Formula, Symmetry, Case, Method, Remark, Result
BH3 coadsorbed with acac on Rh(111) (acac preadsorbed at 1.3 nm⁻²), -, "1.57 nm² cell, acac: acetylacetonate", RPBE//rev-vdW-DF2, the same calculation in rev-vdW-DF2 missed its lab check on clean surfaces; the clean surface's cell may differ in width, ΔE_ads relative to the clean surface (positive = weaker adsorption) 0.06 eV
CH3CH(CH2)CH3 ligand loss from Al(CH3CH(CH2)CH3)(Me-amd)* to give Al(Me-amd)* and CH3CH(CH2)CH3* on the Al/Co termination of CoAl(110), -, "Me-amd: N,N'-dimethylacetamidinate", harmonic transition-state theory on rev-vdW-DF2, this method missed its lab check on barriers, "log10 of the forward rate constant in s⁻¹ at 200 °C 11.8; log10 of the forward rate constant in s⁻¹ at 300 °C 12.2; log10 of the forward rate constant in s⁻¹ at 400 °C 12.5; log10 of the reverse rate constant in s⁻¹ at 300 °C, per site at unit coverages 8.6"
perovskite-phase SrTiO3 with Ca occupying 4 of the Sr sites in 8 formula units, -, "one quasi-random arrangement, film strained +2% biaxially in the (110) plane, P1 structure", GGA-PBEsol, not checked against measurements; for one orientation of the dopants, "min. optical phonon freq. at Γ (40 atoms/cell, no NAC) 50 cm^-1; maximum zone-center optical frequency ω_max for the 40-atom cell excluding LO-TO splitting 794 cm^-1"
bare (10-10) facet of hexagonal wurtzite ZnO, -, surface Zn atom (bonded to 4 O; 0.8 Å below the surface's top heavy atom; one of 8 alike), HSE06 ΔSCF on r²SCAN+rVV10 geometries, "its calibration, in a metal, may not carry over", "Zn 2p3/2 binding energy (referenced to the vacuum level, calibrated to one measured line) 1025.80 eV"
bare RuAl (110) substrate, -, "Si atom (bonded to 2 H, and to 2 Ru and 2 Al of the surface) of intact adsorbed SiH3, θ = 1.00 nm⁻²", r²SCAN+rVV10, "partly dissociated, with a bond stretched by over 18%; at best metastable, as a reacted form is lower", Si–H bond length 1.49 angstrom; min. Si-Ru bond length (to surface) 2.58 angstrom; maximum bond length r_max(Si–Ru_surf) 2.65 angstrom; d(Si–Al_surf) 2.60 angstrom; Δz above the uppermost heavy atom of the adsorbate-free surface 1.9 angstrom
non-crystalline In-Ga oxide of metal composition In:Ga = 1:5, -, "O atom (bonded to 3 Ga; 3.58 Å from the defect) at interstitial H (charge -1; as H on metal; nearest metals Ga at 1.6 Å, Ga at 2.6 Å, Ga at 3.1 Å, Ga at 3.2 Å and Ga at 3.3 Å)", r²SCAN, "not checked against measurements; a learned potential made the glass; usually not the lowest form at this charge; without the cell's charged background, about 0.2 eV higher per unit of positive charge; with the core hole its sign may differ", initial-state ΔBE(O 1s) vs. the O mean in the defect-free film 0.62 eV; initial-state O 1s core-level binding energy shift relative to the same atom in the defect-free structure -0.11 eV
interstitial H in amorphous Ga-Zn oxide (Ga:Zn = 5:1), -, "174-atom sample no. 4, Fermi level at the conduction band minimum, against ½H2", r²SCAN, "a learned potential made the glass; the activation energy is too high, to judge by measurements", ΔEf(min) + ΔEm(long-range) for charge state +1 0.91 eV
P21/c-phase ZrO2 with 3.12% of the cation sites taken by Y and 1.56% of the anion sites taken by F, -, "stress-free, Zr31YO63F SQS supercell, one configuration", DFT-LDA, not checked against measurements, relative energy with respect to the ferroelectric Pca2_1 phase -36.1 meV per formula unit
wurtzite AlN, P63mc, interstitial Ag, G0W0 from r²SCAN + r²SCAN relaxation energies, a lower state may be missing; less sure for a partly filled d or f shell; an unsure finite-size correction; the host's gap may be too narrow; not converged with the cell's size; not checked against measurements, ε(+2/+1) − Ev 0.39 eV
Mo (molybdenum), Im-3m, "Mo-site Y at an edge dislocation with b ∥ ⟨100⟩, ⟨100⟩(011) slip system, dislocation line along ⟨011⟩, one defect every 8.9 Å along the dislocation", RPBE on PBEsol geometries, the same calculation in r2SCAN missed its lab check in other metals, "defect–dislocation binding energy, positive for attraction 2.47 eV"
"In-Ga-Zn oxide (amorphous, 3:1:1 metal atomic ratio)", -, "Zn atom (bonded to 3 O; to 4 O without the defect; 2.63 Å from the defect) at an O vacancy holding one H (charge +1; as H on metal; the missing O was bonded to 2 In and 2 Zn; nearest metals Zn at 2.0 Å, In at 2.1 Å, In at 2.4 Å, Zn at 2.6 Å and Zn at 3.1 Å)", r²SCAN, such values missed their lab check; a learned potential made the glass, C_Q (e²qQ/h) of ⁶⁷Zn 52.3 MHz; asymmetry parameter η of the electric field gradient tensor 0.42
otherwise H-terminated Si(001)-2×1, -, "band of the Si-Cl stretch of Cl bonded to Si (mixed with the motion of the slab's own bonds; one mode per cell) at the reacting site before the step Cl* + H* → HCl(g) (with both atoms from the first of two neighbouring top atoms that aren't dimerised (SiH-Cl and GeH-H); each site atom also has an outer H), A_cell = 2.4 nm²", rev-vdW-DF2, not checked against measurements, per-cell infrared absorption intensity for light polarized normal to the surface 22 km/mol
reaction Al(AsH3)(g) + e⁻ → Al⁻(g) + AsH3⁺(g) + e⁻, -, -, CCSD(T)//ωB97X-D3(BJ), not checked against measurements, thermochemical reaction threshold ΔE(0 K) 9.44 eV
wurtzite-type Al0.75Sc0.25N with gallium substituted on 16.7% of the cation sites, -, "film orientation (0001), biaxial strain -3%, one Al28Sc12Ga8N48 SQS, switching path: uniform, via layered hexagonal", GGA-PBEsol, the same calculation in r2SCAN+rVV10 missed its lab check; real films switch at far lower fields, "forward-switching intrinsic Ec, from the steepest gradient of the energy–polarization path 39.7 MV/cm; Ec (intrinsic, max. path slope, backward) 40.1 MV/cm"
CoSi2 (cobalt disilicide), -, "A-type step on the (111) surface, CaF2-type, no reconstruction, vicinal (223) with 15.2 Å wide terraces ending in a complete Si-Co-Si trilayer, step one trilayer high, lowest-energy edge (PBEsol, mid-range μ), minimum edge CN = 5 on Si, +1 Si per period vs. bulk plus terraces", RPBE on rescaled PBEsol geometries, the same calculation in r2SCAN+rVV10 missed its lab check, E_step per period (μ halfway between the pure-element limits) 819 meV; ledge energy per unit length at the centre of the chemical potential window set by the pure elements 215.1 meV/Å; ledge energy per edge period in equilibrium with a pure cobalt reservoir 1137 meV; ledge energy per edge period in equilibrium with a pure silicon reservoir 501 meV
β-silicon nitride, P6_3/m, "magnesium–vacancy defect pair (Mg_Si–V_N), charge 0, spin 1/2, on the N site with 3 Si at a mean 1.73 Å, about Cs symmetry, nucleus: N with 3 Si at 1.69 to 1.77 Å, 4.64 Å from the atom with the most spin", r²SCAN on HSE06 geometries, this charge is never the stable one; in a test radical the isotropic part was over 25% off the all-electron value, ¹⁴N isotropic hyperfine coupling constant 16.3 MHz; nitrogen-14 anisotropic hyperfine parameter (A∥ − a)/2 2.60 MHz
amorphous phase of Nb2O5, -, "reaction Nb-O + H2O → Nb-OH + H-O of one molecule with one Nb-O bond, site selected as typical, Nb–O distance 2 Å, first shell of 6 O for the attacked Nb and 2 Nb for the leaving O, Nb–O–Nb = 163°", transition-state theory on r²SCAN+rVV10, "not checked against measurements; a learned potential made the glass; other bonds change too; the search is unsure in glasses with a metal; includes the molecule's move from another atom, where it may react more easily; rough, as the saddle's unstable mode wasn't resolved; the attacked bond doesn't fully break; no tunnelling or back reaction", decadic logarithm of the rate coefficient in s⁻¹ for a molecule in the site neighbouring the bond at 400 °C 2.8; decadic logarithm of the rate coefficient in s⁻¹ for a molecule in the site neighbouring the bond at 900 °C 6.9
low-cristobalite SiO2 (101) facet terminated by single silanols at 4.9/nm², -, "O atom (in C2HO3Ru; bonded to C; one of 2 alike) of the adsorbed product of the step O-Ru(C5H5)(CO)2* + H2O → O-Ru(OH)(CO)2* + CpH (earlier: RuCpEt(CO)2 binds at O-H and loses Et as C2H6), θ = 0.61 nm⁻²", HSE06 ΔSCF on r²SCAN+rVV10 geometries, not checked against measurements; the product may have lower forms, core-level O 1s binding-energy shift (relative to O bonded to C in gaseous RuCpEt(CO)2) 1.45 eV
alpha-Al2O3, R-3c, "Fe on Al's site, net spin 5 μB at charge 0 and 4 μB at charge -1", HSE, such energies were too low in their lab check, classical (Franck-Condon) emission energy for radiative electron capture at charge 0 2.77 eV; vertical electron photoionization energy of the defect in charge state -1 5.02 eV; vertical emission energy for radiative hole capture at charge state -1 3.09 eV; Franck-Condon photoionization energy for hole release from charge 0 5.34 eV
nitrogen-incorporated SiO2 on Si(001), -, "Si dangling bond (backed by three Si, a model of the Pb1 centre) near the interface, distance from interface 2 into the Si: 0.6 Å", HISS, one site in one model; the same calculation in HSE06 failed its lab check, 0/-1 trap level above the silicon valence band edge 1.24 eV
HfO2/SiO2 on Si0.75Ge0.25(001) strained to Si, -, "Si atom (bonded to 1 H at 1.50 Å, 2 O at 1.63 to 1.64 Å and 1 Ge at 2.43 Å; bonded to the added H; 0.4 Å into the amorphous SiO2 from the Si0.75Ge0.25/SiO2 interface at the channel's upper face) at interstitial H (charge -1; 1.4 Å into the amorphous SiO2 from the Si0.75Ge0.25/SiO2 interface at the channel's upper face) in a stack", PBEsol ΔSCF on HSE06 geometries, atoms' shifts narrowly missed their lab check; one small model of the interface; the alloy is an ordered stand-in; the frozen core made Si's shifts 12% too large in test molecules, "Si 2p core-level shift relative to the same atom in the defect-free structure -0.28 eV; initial-state contribution to the Si 2p core-level shift relative to the same atom without the defect -0.50 eV; ΔEB^final(Si 2p), screening term only, vs. the same atom without the defect 0.22 eV"
"o-HfO2 (Pca2₁, polar) with 1.56% of O sites vacant and uncompensated", -, "tetragonal-phase-mediated homogeneous ferroelectric switching, Hf32O63 supercell, zero external stress", GGA-PBEsol, not checked against measurements, "transition-state energy for polarization switching, relative to the initial polar state 78.2 meV per formula unit; ΔE between final and initial polarization states, E_final − E_initial, with dopants kept on their original sites 0.0 meV per formula unit; Ps along c (ΔP/2) 55.1 μC cm⁻²"
substitutional La on the Ga site at the 180° domain wall lying in the (10-10) plane of wurtzite GaN, -, "IDB* zigzag wall, q = 0, 99 Å² of wall per defect, wall kept planar as it moves", r²SCAN on r²SCAN+rVV10 geometries, not checked against measurements, "energy barrier for the domain wall to step through the defect in the easier direction 3.469 eV; Ea for the wall step through the defect, harder direction 3.750 eV; largest overall uphill energy for the domain wall to get past the defect, easier of the two directions 3.617 eV; highest overall energy barrier for domain-wall motion past the defect in the harder direction 3.750 eV; total barrier to moving the same area of domain wall with no defect present 3.418 eV"
Au3GeSr, P4/nmm, at the r2SCAN equilibrium geometry, HSE06 + Boltzmann transport with a constant mean free path, not checked against measurements, "orbital MR (B ⊥ I, Bλ = 100 T nm, three-axis average) 2.1 %; orbital MR (B ⊥ I, Bλ = 1000 T nm, three-axis average) 51 %; longitudinal orbital MR ratio [ρ(B) − ρ(0)]/ρ(0) at Bℓ = 100 T nm, three-axis mean 0.99 %; longitudinal orbital MR ratio [ρ(B) − ρ(0)]/ρ(0) at Bℓ = 1000 T nm, three-axis mean 22 %"